DFT results

According to r2SCAN, an In atom (bonded to 5 O; 2.24 Å from the defect) at an O vacancy (charge +2; the missing O was bonded to 1 In, 1 Ga and 1 Zn; nearest metals In at 2.2 Å, Zn at 2.7 Å, Ga at 2.8 Å, Zn at 3.0 Å and Zn at 3.2 Å) in low-density amorphous InGaZnO₄ (5.24 g/cm³) (remark: not checked against measurements; a learned potential made the glass; without the cell's charged background, about 0.2 eV higher per unit of positive charge; with the core hole its sign may differ) has an initial-state In 1s binding-energy shift (relative to its element's mean in the defect-free film) of 0.56 eV and an initial-state In 1s binding-energy shift (relative to the same atom without the defect) of 0.70 eV.